{"formula": "low-density a-InGaZnO₄ model with ρ = 4.75 g·cm⁻³", "case": "In atom (neighbours O at 2.10, 2.11, 2.15, 2.19 and 2.22 Å; nearest metal Ga at 3.01 Å; 7.28 Å from the defect) at an O vacancy holding one H (charge 0; as H on metal; the missing O was bonded to 1 Ga and 3 Zn; nearest metals Ga at 1.6 Å, Zn at 1.8 Å, Zn at 2.2 Å, Zn at 3.7 Å and Zn at 3.8 Å)", "xc": "DFT (r2SCAN)", "remark": "not checked against measurements; a learned potential made the glass; this method's Ga and In couplings were 30 to 70% too small in two measured radicals; the isotropic part lacks core polarization; this form is never the stable one in HSE06", "isotropic ¹¹⁵In hyperfine coupling [MHz]": 108, "principal ¹¹⁵In hyperfine value (smallest in size) [MHz]": 106, "principal ¹¹⁵In hyperfine value (middle in size) [MHz]": 106, "principal ¹¹⁵In hyperfine value (largest in size) [MHz]": 113}
{"formula": "amorphous oxide with a metal composition of In:Ga:Zn = 1:2:1", "case": "In atom (neighbours O at 2.08, 2.20, 2.23 and 2.31 Å; nearest metal Ga at 2.91 Å; 1.47 Å from the defect) with the most spin in its sphere at an O vacancy holding one H (charge 0; as H on metal; the missing O was bonded to 1 In and 2 Ga; nearest metals In at 1.5 Å, Ga at 1.8 Å, Zn at 2.3 Å, Ga at 2.8 Å and Zn at 3.7 Å)", "xc": "LAK on r2SCAN geometries", "remark": "not checked against measurements; a learned potential made the glass; the isotropic part lacks core polarization; this form is never the stable one in HSE06", "isotropic ¹¹⁵In hyperfine coupling [MHz]": 3018, "principal ¹¹⁵In hyperfine value (smallest in size) [MHz]": 2929, "principal ¹¹⁵In hyperfine value (middle in size) [MHz]": 2939, "principal ¹¹⁵In hyperfine value (largest in size) [MHz]": 3185}
{"formula": "amorphous oxide with a metal composition of In:Ga:Zn = 2:1:1", "case": "In atom (neighbours O at 2.07, 2.11, 2.12, 2.18 and 2.19 Å; nearest metal In at 3.08 Å; 4.95 Å from the defect) at an O vacancy (charge +1; the missing O was bonded to 2 In and 2 Zn; nearest metals Zn at 2.2 Å, In at 2.2 Å, In at 2.3 Å, Zn at 2.5 Å and Zn at 3.5 Å)", "xc": "LAK on r2SCAN geometries", "remark": "not checked against measurements; a learned potential made the glass; it may ionize in a larger cell; the isotropic part lacks core polarization; this form is never the stable one in HSE06", "isotropic ¹¹⁵In hyperfine coupling [MHz]": 80.0, "principal ¹¹⁵In hyperfine value (smallest in size) [MHz]": 78.0, "principal ¹¹⁵In hyperfine value (middle in size) [MHz]": 78.0, "principal ¹¹⁵In hyperfine value (largest in size) [MHz]": 83.0}
{"formula": "amorphous oxide with a metal composition of In:Ga:Zn = 2:1:2", "case": "In atom (neighbours O at 2.00, 2.05, 2.08 and 2.10 Å; nearest metal Ga at 3.39 Å; 3.41 Å from the defect) at interstitial H (charge 0; as H on metal; nearest metals Zn at 1.7 Å, Ga at 3.0 Å, Zn at 3.4 Å, In at 3.4 Å and In at 3.5 Å)", "xc": "DFT (r2SCAN)", "remark": "a learned potential made the glass; the structure isn't a minimum in HSE06; this method's Ga and In couplings were 30 to 70% too small in two measured radicals; the isotropic part lacks core polarization; this form is never the stable one in HSE06", "isotropic ¹¹⁵In hyperfine coupling [MHz]": -25.3, "principal ¹¹⁵In hyperfine value (smallest in size) [MHz]": -24.4, "principal ¹¹⁵In hyperfine value (middle in size) [MHz]": -25.3, "principal ¹¹⁵In hyperfine value (largest in size) [MHz]": -26.2}
{"formula": "amorphous oxide with a metal composition of In:Ga:Zn = 1:1:2", "case": "In atom (neighbours O at 2.13, 2.13, 2.20, 2.21, 2.21 and 2.38 Å; nearest metal Zn at 2.94 Å; 4.74 Å from the defect) at an O vacancy (charge +1; the missing O was bonded to 1 Ga and 2 Zn; nearest metals Ga at 1.8 Å, Zn at 2.0 Å, Zn at 2.4 Å, Zn at 3.5 Å and Zn at 3.7 Å)", "xc": "LAK on r2SCAN geometries", "remark": "not checked against measurements; a learned potential made the glass; the isotropic part lacks core polarization; this form is never the stable one in HSE06", "isotropic ¹¹⁵In hyperfine coupling [MHz]": 74.5, "principal ¹¹⁵In hyperfine value (smallest in size) [MHz]": 70.3, "principal ¹¹⁵In hyperfine value (middle in size) [MHz]": 70.8, "principal ¹¹⁵In hyperfine value (largest in size) [MHz]": 82.2}
{"formula": "amorphous oxide with a metal composition of In:Ga:Zn = 4:2:3", "case": "In atom (neighbours O at 2.04, 2.18, 2.20, 2.24, 2.31 and 2.31 Å; nearest metal Zn at 3.18 Å; 5.31 Å from the defect) at an O vacancy (charge +1; the missing O was bonded to 1 In, 1 Ga and 1 Zn; nearest metals Ga at 1.9 Å, Zn at 2.3 Å, In at 2.6 Å, Zn at 3.0 Å and In at 3.5 Å)", "xc": "LAK on r2SCAN geometries", "remark": "not checked against measurements; a learned potential made the glass; it may ionize in a larger cell; the isotropic part lacks core polarization; this form is never the stable one in HSE06", "isotropic ¹¹⁵In hyperfine coupling [MHz]": 69.1, "principal ¹¹⁵In hyperfine value (smallest in size) [MHz]": 66.0, "principal ¹¹⁵In hyperfine value (middle in size) [MHz]": 66.4, "principal ¹¹⁵In hyperfine value (largest in size) [MHz]": 74.8}
{"formula": "amorphous oxide with a metal composition of In:Ga:Zn = 10:1:1", "case": "In atom (neighbours O at 2.04, 2.17, 2.26, 2.28 and 2.29 Å; nearest metal In at 2.99 Å; 2.83 Å from the defect) at an O vacancy holding one H (charge 0; as H on metal; the missing O was bonded to 4 In; nearest metals In at 1.9 Å, In at 2.3 Å, Zn at 2.6 Å, In at 2.8 Å and In at 2.9 Å)", "xc": "DFT (r2SCAN)", "remark": "not checked against measurements; a learned potential made the glass; it may ionize in a larger cell; this method's Ga and In couplings were 30 to 70% too small in two measured radicals; the isotropic part lacks core polarization; this form is never the stable one in HSE06", "isotropic ¹¹⁵In hyperfine coupling [MHz]": 1386, "principal ¹¹⁵In hyperfine value (smallest in size) [MHz]": 1340, "principal ¹¹⁵In hyperfine value (middle in size) [MHz]": 1343, "principal ¹¹⁵In hyperfine value (largest in size) [MHz]": 1474}
{"formula": "non-crystalline In-Zn oxide of metal composition In:Zn = 5:1", "case": "In atom (neighbours O at 2.15, 2.18, 2.19, 2.23, 2.29 and 2.45 Å; nearest metal Zn at 3.09 Å; 4.93 Å from the defect) at an O vacancy (charge +1; the missing O was bonded to 3 In; nearest metals In at 1.8 Å, In at 2.0 Å, In at 2.2 Å, In at 3.6 Å and In at 3.6 Å)", "xc": "LAK on r2SCAN geometries", "remark": "not checked against measurements; a learned potential made the glass; the isotropic part lacks core polarization; this form is never the stable one in HSE06", "isotropic ¹¹⁵In hyperfine coupling [MHz]": 21.9, "principal ¹¹⁵In hyperfine value (smallest in size) [MHz]": 20.2, "principal ¹¹⁵In hyperfine value (middle in size) [MHz]": 20.4, "principal ¹¹⁵In hyperfine value (largest in size) [MHz]": 25.1}